When a neutral O vacancy (site 3 of 4) in tetragonal O2PbSn [I-4m2] (32 atoms per supercell, pure elements as reference) is calculated with GGA-PBE (remark: doubtful: it includes the strain energy of another functional's geometry), the defect formation enthalpy ΔHf is 3.5 eV.
When a neutral Al vacancy in trigonal ordered Ga0.5Al0.5N [P3m1] (36 atoms per supercell, pure elements as reference) is calculated with GGA-PBEsol (remark: doubtful), the defect formation enthalpy ΔHf is 9.7 eV.
When a neutral Ta vacancy in trigonal C3N3Nb3Ta2W [P31m] (36 atoms per supercell, pure elements as reference) is calculated with GGA-PBEsol, the defect formation enthalpy ΔHf is 4.0 eV.
When a neutral S vacancy in trigonal HfSSe [P3m1] (biaxially strained by +1.5% in the (0001) plane, supercell of 27 atoms, pure-element chemical potentials) is calculated with PBE+D3(BJ), the defect formation enthalpy ΔHf is 4.1 eV.
We ran GGA-PBE on a neutral Ti vacancy in trigonal AlCuTi [P3m1] (27 atoms per supercell, pure elements as reference) and found that its defect formation enthalpy ΔHf is 1.8 eV.
When a neutral Hf vacancy in monoclinic ordered Hf0.5Ti0.5O2 [P21/m] (24 atoms per supercell, pure elements as reference) is calculated with r²SCAN (remark: doubtful: it includes the strain energy of another functional's geometry), the defect formation enthalpy ΔHf is 14.6 eV.
When a neutral Ti vacancy in trigonal HfN3Ti2 [P-3m1] (24 atoms per supercell, pure elements as reference) is calculated with GGA-PBEsol, the defect formation enthalpy ΔHf is 3.7 eV.
When a neutral Co vacancy (site 1 of 3) in monoclinic Co3F8Li4O [Cm] (48 atoms per supercell, pure elements as reference) is calculated with r²SCAN (remark: doubtful: it includes the strain energy of another functional's geometry), the defect formation enthalpy ΔHf is 1.5 eV.
We ran GGA-PBE on a neutral As vacancy in orthorhombic As2GeK2 [Ibam] (30 atoms per supercell, pure elements as reference) (remark: doubtful: it includes the strain energy of another functional's geometry) and found that its defect formation enthalpy ΔHf is 1.3 eV.
When a neutral Ru-on-Sb antisite defect in half-Heusler RuSbTa (24 atoms per supercell, pure elements as reference) is calculated with r²SCAN, the defect formation enthalpy ΔHf is 4.1 eV.
We ran GGA-PBE on a neutral Si vacancy in orthorhombic tridymite (silica) [C2221] (36-atom host supercell, O-rich regime) and found that its defect formation enthalpy ΔHf is 7.4 eV.
We ran GGA-PBEsol on a neutral native In interstitial in alpha-copper indium diselenide (32 atoms per supercell, pure elements as reference) and found that its defect formation enthalpy ΔHf is 2.3 eV.
We ran LDA on a neutral Ge-on-Se antisite defect in rhombohedral ordered GeS0.5Se0.5 [R3m] (28 atoms per supercell, pure elements as reference) and found that its defect formation enthalpy ΔHf is 1.7 eV.
When a neutral native O interstitial in tetragonal ordered ZrSi0.5Ge0.5O4 [I-4] (24 atoms per supercell, pure elements as reference) is calculated with LDA (remark: doubtful: it includes the strain energy of another functional's geometry), the defect formation enthalpy ΔHf is 1.4 eV.
When a neutral interstitial Li atom in trigonal ordered GaSe0.5S0.5 [P-3m1] (48 atoms per supercell, pure elements as reference) is calculated with PET-OMat-S+D3(BJ) (machine-learned potential), the defect formation enthalpy ΔHf is -1.0 eV.
When a neutral Se vacancy (site 2 of 2) in InGa3Se2S2 [P3m1] (32-atom cell, from the pure elements) is calculated with SevenNet-0+D3(BJ) (machine-learned potential), the defect formation enthalpy ΔHf is 2.3 eV.